First-principles data

According to HSE06, a 2D sheet of GeCrTe₃ has a largest on-site spin moment of 3.375 Bohr magnetons.